Calculated properties

formula; case; functional; remark; result
α-cristobalite SiO2(101) with 4.9 Q³ silanols/nm²; "O atom (in C2H7O3Si; bonded to 2 O) of the adsorbed product of the step O-SiHMe2* + O3 → O-SiMe2(OOOH)* (earlier: SiH2Me2 binds at O-H and loses H as H2), coverage 0.61 per nm²"; PBEsol ΔSCF on r2SCAN+rVV10 geometries; "not checked against measurements; the product may have lower forms; less sure, as electrons probably drifted into a level that the hole pulls down"; ΔBE(O 1s) relative to the O atom bonded to 2 O atoms in O3(g) -6.55 eV
amorphous gallium zinc oxide with an atomic Ga:Zn ratio of 5:1; "O atom (neighbours Ga at 1.85 Å (which has 4 O), Ga at 1.92 Å (4 O), Ga at 1.97 Å (4 O); 1.42 Å from the defect) at an O vacancy (charge +2; the missing O was bonded to 3 Ga; nearest metals Ga at 2.0 Å, Ga at 2.2 Å, Ga at 2.2 Å, Ga at 3.1 Å and Ga at 3.6 Å)"; HSE06 ΔSCF on r2SCAN geometries; "not checked against measurements; a learned potential made the glass; without the cell's charged background, about 0.2 eV higher per unit of positive charge"; O 1s core-level shift (CLS) from the mean O binding energy in the pristine film 0.88 eV
amorphous InGaZnO4 (cooled at 3 K/ps); "O atom (neighbours Ga at 1.85 Å (which has 4 O), Zn at 1.90 Å (3 O), In at 2.15 Å (5 O); 2.75 Å from the defect) at an O vacancy holding one H (charge +1; as H on metal; the missing O was bonded to 1 In, 1 Ga and 1 Zn; nearest metals Ga at 1.9 Å, Zn at 1.9 Å, In at 2.2 Å, Ga at 3.5 Å and Ga at 3.5 Å)"; LAK ΔSCF on r2SCAN geometries; "not checked against measurements; a learned potential made the glass; without the cell's charged background, about 0.2 eV higher per unit of positive charge"; O 1s core-level shift (CLS) from the mean O binding energy in the pristine film 0.38 eV
amorphous In-Ga oxide (In:Ga = 1:1); "O atom (of a hydroxyl; neighbours In at 2.22 Å (which has 5 O), In at 2.23 Å (5 O), In at 2.23 Å (6 O); H at 1.019 Å; 1.02 Å from the defect) at interstitial H (charge +1; as a hydroxyl; nearest metals Ga at 2.4 Å, In at 2.6 Å, In at 2.6 Å, In at 2.7 Å and In at 2.9 Å)"; HSE06 ΔSCF on r2SCAN geometries; "a learned potential made the glass; without the cell's charged background, about 0.2 eV higher per unit of positive charge"; O 1s core-level shift (CLS) from the mean O binding energy in the pristine film 1.44 eV